Calculated properties

formula	functional	remark	result
MgO(100) [Fm-3m]/Ba2PCl(10-14) [R-3m] heterointerface	r2SCAN+rVV10 with HSE06 band edges	-	valence band offset ΔEv (positive if lower in Ba2PCl) -2.56 eV; conduction band offset ΔEc (positive if lower in Ba2PCl) 2.31 eV
Zr2Ga/Si(111) Schottky junction	r2SCAN with HSE06 band edges	this method failed its lab check	Schottky barrier Φn 0.32 eV; Schottky barrier Φp 0.80 eV